Calculated properties

NbVN2 [Fdd2] | MS2 | electronic DOS in a window of about ±0.4 eV centered on the Fermi energy 0.185 states/eV per atom